| Compound | Space group | Case | Functional | Remark | Result |
|---|---|---|---|---|---|
| Ba₂Mg₂SiGe | Pmc2₁ | - | DFT-PBEsol | - | compression modulus 38 GPa |
| La3MoO6 | R-3 | neutral H interstitial, 40-atom cell | hybrid DFT (HSE06) | not the ground state | theoretical widest gap in the density of states around E_F 2.541 eV; theoretical ε(lowest unoccupied) − ε(highest occupied) 2.541 eV; maximum site-projected spin moment 2.060 μB |
| MgCd₂STe₂ | P3m1 | vanadium incorporated on the Cd sublattice (next to 3 S and 1 Te), 1 in every 8 substituted | DFT (LDA) | doubtful: the moment doesn't fit the electron count, so bands are partly filled on this k-mesh | theoretical widest gap in the density of states around E_F 0.318 eV; theoretical ε(lowest unoccupied) − ε(highest occupied) 0.000 eV |
| NaRaIrH6 | F-43m | - | PET-MAD-S 1.6 (machine-learned potential) | - | Voigt–Reuss–Hill shear modulus 5.22 GPa; polycrystalline Young's modulus (Hill) 14.89 GPa; elastic stiffness coefficient c11 62.25 GPa; elastic stiffness coefficient c12 19.56 GPa; elastic stiffness coefficient c44 0.86 GPa; isotropic Poisson ratio (VRH) 0.427 |
| Ag₂TlAsS₄ (001) surface | I222 | t_film = 12.1 Å | hybrid DFT (HSE06) | - | theoretical E_g (direct) 2.648 eV |
| TaNb₄Se₂S₂ | C2/m | Sᵢ⁰ defect, simulation box of 27 atoms | DFT (r2SCAN) | - | maximum displacement of a host atom from its unrelaxed position 0.264 Å |
| Ba₂Ag₄Ga₃Al | C222 | In_Ag defect (site 1 of 3), 1 in every 12 substituted | rev-vdW-DF2 | - | electronic density of states near the Fermi level (within about 0.4 eV) 0.550 states/eV per atom |
| barium disilicide (BaSi₂) | - | (010)-oriented film, thickness of about 8 Å, with substitution of the outermost Ba by La | hybrid DFT (HSE06) | - | theoretical band gap E_g 0.00 eV |
| Rb₄In₄Po₃Te | Cm | - | DFT (r2SCAN) | - | formation energy per atom -0.75 eV atom⁻¹ |
| Y₂Hf₃Zn₂ | R3m | - | DFT (r2SCAN) | - | electronic density of states near the Fermi level (within about 0.4 eV) 0.646 states/eV per atom |
| TiMo₃Se₃Te₅ | P1 | S_Se defect (next to 1 Mo and 2 Ti), 1 in every 6 substituted | PET-OMAD-S (machine-learned potential) | doubtful: it includes the strain energy of another functional's geometry | substitution energy -0.40 eV |
| Ti₄CoPd | P4/mmm | - | WC | - | electronic density of states near the Fermi level (within about 0.2 eV) 0.770 states/eV per atom; electron spin polarization in an energy window around E_F 1.33 %; maximum site-projected spin moment 0.583 μB |